Simulation summary

RuCoSi2Sb2 [R3m], (0001) in-plane biaxial strain of -0.5%
functional: DFT (PBEsol)
out-of-plane strain ε⊥ for the (0001) orientation: 0.865 %